Computed values

- Tl2SnAs2S6 (P-3, No. 147): r²SCAN+rVV10 shifted to the HSE06 gap refractive index extrapolated to infinite wavelength 2.77, electronic contribution to the dielectric constant 7.69, n(589 nm) 3.26, static electronic birefringence 0.153, birefringence at 589 nm 0.228, E_onset (direct absorption, α = 1/μm) 1.93 eV
- NbMoBr6Cl4 (P1): r²SCAN+U+rVV10 shifted to the HSE06 gap refractive index extrapolated to infinite wavelength 2.40, electronic contribution to the dielectric constant 5.77, n(589 nm) 2.91, static electronic birefringence 0.087, birefringence at 589 nm 0.385, E_onset (direct absorption, α = 1/μm) 1.46 eV
- Na2LaCeTi4O12 (C2): r²SCAN+U shifted to the HSE06 gap refractive index extrapolated to infinite wavelength 2.24, electronic contribution to the dielectric constant 5.00, n(589 nm) 2.36, static electronic birefringence 0.022, birefringence at 589 nm 0.014, E_onset (direct absorption, α = 1/μm) 2.27 eV
- GaCmO3 (Pnma, No. 62): r²SCAN shifted to the HSE06 gap refractive index extrapolated to infinite wavelength 2.09, electronic contribution to the dielectric constant 4.36, n(589 nm) 2.12, static electronic birefringence 0.025, birefringence at 589 nm 0.027, Abbe no. 45
- CsTlGeBr4 (I4mm, No. 107): r²SCAN+rVV10 shifted to the HSE06 gap refractive index extrapolated to infinite wavelength 2.31, electronic contribution to the dielectric constant 5.35, n(589 nm) 2.43, static electronic birefringence 0.276, birefringence at 589 nm 0.294, E_onset (direct absorption, α = 1/μm) 1.65 eV
- Tl2SrBr4 (C2/m, No. 12): r²SCAN+rVV10 shifted to the HSE06 gap refractive index extrapolated to infinite wavelength 2.04, electronic contribution to the dielectric constant 4.18, n(589 nm) 2.12, static electronic birefringence 0.063, birefringence at 589 nm 0.070, Abbe no. 19
- Na3LiNiRuO6 (C2): r²SCAN+U shifted to the HSE06 gap refractive index extrapolated to infinite wavelength 2.29, electronic contribution to the dielectric constant 5.24, n(589 nm) 2.58, static electronic birefringence 0.383, birefringence at 589 nm 0.605, E_onset (direct absorption, α = 1/μm) 2.46 eV
- K2Ag2ZrS4 (C222, No. 21): r²SCAN+rVV10 shifted to the HSE06 gap refractive index extrapolated to infinite wavelength 2.20, electronic contribution to the dielectric constant 4.86, n(589 nm) 2.32, static electronic birefringence 0.043, birefringence at 589 nm 0.044, Abbe no. 13
- MgRhF6 (C2/m, No. 12): r²SCAN+rVV10 shifted to the HSE06 gap refractive index extrapolated to infinite wavelength 1.76, electronic contribution to the dielectric constant 3.08, n(589 nm) 2.20, static electronic birefringence 0.213, birefringence at 589 nm 0.909, E_onset (direct absorption, α = 1/μm) 2.19 eV
- Fr3WH7 (Fmm2, No. 42): r²SCAN shifted to the HSE06 gap refractive index extrapolated to infinite wavelength 1.89, electronic contribution to the dielectric constant 3.56, n(589 nm) 1.95, static electronic birefringence 0.016, birefringence at 589 nm 0.023, E_onset (direct absorption, α = 1/μm) 2.67 eV
- K2Ce2SnSe6 (C2/m, No. 12): r²SCAN+rVV10 shifted to the HSE06 gap refractive index extrapolated to infinite wavelength 2.71, electronic contribution to the dielectric constant 7.33, n(589 nm) 2.69, static electronic birefringence 0.586, birefringence at 589 nm 0.271, E_onset (direct absorption, α = 1/μm) 1.26 eV
- LiBi3O4I2 (Amm2, No. 38): r²SCAN shifted to the HSE06 gap refractive index extrapolated to infinite wavelength 2.42, electronic contribution to the dielectric constant 5.88, n(589 nm) 2.57, static electronic birefringence 0.125, birefringence at 589 nm 0.159, Abbe no. 12
- Li2ZnSnS4 (Pc, No. 7): r²SCAN shifted to the HSE06 gap refractive index extrapolated to infinite wavelength 2.18, electronic contribution to the dielectric constant 4.73, n(589 nm) 2.27, static electronic birefringence 0.022, birefringence at 589 nm 0.028, Abbe no. 16
- AlAsO4 (P3121): r²SCAN shifted to the HSE06 gap refractive index extrapolated to infinite wavelength 1.59, electronic contribution to the dielectric constant 2.53, n(589 nm) 1.61, static electronic birefringence 0.008, birefringence at 589 nm 0.008, Abbe no. 65; vs experimental value: refractive index = 1.596 (trigonal, at 589.6 nm)
- CsPaBr4 (C2/m, No. 12): r²SCAN+rVV10 shifted to the HSE06 gap refractive index extrapolated to infinite wavelength 1.91, electronic contribution to the dielectric constant 3.65, n(589 nm) 2.00, static electronic birefringence 0.188, birefringence at 589 nm 0.017, E_onset (direct absorption, α = 1/μm) 1.79 eV
- Y2Si2O7 (P21/m, No. 11): r²SCAN shifted to the HSE06 gap refractive index extrapolated to infinite wavelength 1.71, electronic contribution to the dielectric constant 2.94, n(589 nm) 1.73, static electronic birefringence 0.017, birefringence at 589 nm 0.018, Abbe no. 61; vs experimental value: Y2Si2O7 (phase not stated): refractive index = 1.738 (at 589 nm, middle principal value)